According to r²SCAN+D3(BJ)+SOC, Hf3C2Sb [P63/mmc] has a density of states within about 0.4 eV of the Fermi level of 0.323 states/eV per atom.
According to DFT-r2SCAN, La2CuSi2 [C2/m] has a density of states within about 0.4 eV of the Fermi level of 0.578 states/eV per atom.
According to optB88-vdW, Si substituting for Ga in Sc4RuCu2Ga [R-3m] (1 in 4) has a density of states within about 0.4 eV of the Fermi level of 0.619 states/eV per atom.
According to HISS, Sr2LaCu9 [C2/m] has a density of states within about 0.4 eV of the Fermi level of 0.398 states/eV per atom.
At the r²SCAN+rVV10 level, Cu substituting for Fe (site 2 of 2) in MnFe4Ni15 [P4/mmm] (12.5% Cu) shows a density of states within about 0.4 eV of the Fermi level of 0.556 states/eV per atom, a spin polarisation near the Fermi level of -51.65 %, a net spin moment of the cell of 49.55 μB and a largest spin moment on one atom of 3.630 μB.
At the DFT-PBEsol level, the Hg-Sn-Bi compound HgSnBi2 [Fm-3m] shows a density of states within about 0.4 eV of the Fermi level of 0.629 states/eV per atom.
At the DFT-PBEsol level, Mg4FePt5Pd4 [Cc] (far pair) shows a density of states within about 0.4 eV of the Fermi level of 0.591 states/eV per atom, a spin polarisation near the Fermi level of -23.88 %, a net spin moment of the cell of 7.265 μB, a largest spin moment on one atom of 3.110 μB and an interaction energy of the pair (negative for attraction) of 0.109 eV.
According to DFT-HSE06, Cr replacing Pt in Cu3Au-type VPt3 (1-in-24 replacement) has a density of states within about 0.4 eV of the Fermi level of 0.440 states/eV per atom, a spin polarisation near the Fermi level of 30.57 %, a net spin moment of the cell of 17.1 μB and a largest spin moment on one atom of 3.439 μB.
At the DFT-PBEsol level, Ti substituting for Zr (site 2 of 3) in HfZrC2 [P3m1] (1 in 9) shows a density of states within about 0.4 eV of the Fermi level of 0.154 states/eV per atom.
At the DFT-PBEsol level, a neutral Ti antisite on the Al site in Al2 Cu1 Fe1 Pt2 Ti2 [P-4m2] (cell size N_atoms = 32) shows a density of states within about 0.4 eV of the Fermi level of 0.592 states/eV per atom, a spin polarisation near the Fermi level of 14.41 %, a net spin moment of the cell of 5.396 μB and a largest spin moment on one atom of 1.565 μB.
At the HISS level, Nb replacing Zr in Mg-Zr-Pd compound MgZrPd [P31m] (1-in-9 replacement) shows a density of states within about 0.4 eV of the Fermi level of 0.613 states/eV per atom.
According to DFT-HSE06, Cd replacing In (next to 4 Ag and 8 Ti) in Ti-Ag-In compound Ti4AgIn3 [Fmmm] (1-in-12 replacement) has a density of states within about 0.4 eV of the Fermi level of 0.706 states/eV per atom.